Computed values

Task: estimate the r²SCAN result for the (101) surface of V8W (I4/mmm) (5.7 Å film).
Answer: calculated band gap 0.00 eV

Q: What does rVV10 give for a sheet of Hf<sub>2</sub>TaS<sub>3</sub>Se<sub>3</sub> (No. 146) (thickness 1 layer)?
A: The calculated band gap is 0.00 eV.

Task: estimate the HSE06 result for CuHg<sub>2</sub>GaTe<sub>4</sub> (No. 121).
Answer: calculated band gap 0.52 eV

Task: estimate the HSE12 result for the (10-10) face of KGdTe<sub>2</sub> (No. 166) (slab thickness = 7.7 Å).
Answer: calculated band gap 1.03 eV

Task: estimate the HSEsol result for Rb<sub>2</sub>ReCl<sub>6</sub> (No. 225) (remark: not the ground state).
Answer: calculated band gap 2.79 eV

Q: What does HSE06 give for Mg<sub>4</sub>ZnSe<sub>5</sub> (No. 119)?
A: The calculated band gap is 3.27 eV.

Q: What does HSEsol give for Hf<sub>4</sub>NbN<sub>4</sub> (No. 87)?
A: The calculated band gap is 0.00 eV.

Task: estimate the HSE06 result for the (10-10) surface of La3As2S (P-3m1) (11.1 Å film).
Answer: calculated band gap 0.00 eV

Task: estimate the rVV10 result for UNiPt4 (F-43m).
Answer: calculated band gap 0.00 eV

Task: estimate the LDA result for the (1 1 0) face of Pb<sub>2</sub>Sn<sub>2</sub>SSe<sub>3</sub> (No. 99) (slab thickness = 14.9 Å).
Answer: calculated band gap 0.33 eV

Q: What does HSE06 give for LiNbO3-type ZnSnO3 (R3c)?
A: The calculated band gap is 3.15 eV.
Measurements on it find a band gap of 3.4 eV.

Task: estimate the HSE06 result for Sc2Si3 (Fdd2).
Answer: calculated band gap 0.00 eV